crystal  space group  system  functional  remark  result
zinc-blende indium phosphide  F-43m, #216  neutral Li interstitial defect (Li_i), 32-atom supercell, P-rich conditions  DFT (LDA)  doubtful: it includes the strain energy of another functional's geometry  formation enthalpy -0.1 eV
ordered Sn0.5Ge0.5O2(100)  Cmmm, #65  thickness t = 6.5 Å  DFT-PBEsol  -  surface energy σ 1.0 J m-2
TiMoTe4  P-6m2  under +1.5% of biaxial strain in the (0001) plane  rev-vdW-DF2  -  mean density of states in a window of roughly ±0.4 eV centred on EF 0.385 states/eV per atom
Pb4SnSe5  R-3m  Sb substituting for Se (site 2 of 3), 1 in 20  DFT-PBEsol  doubtful  ΔE_sub 1.6 eV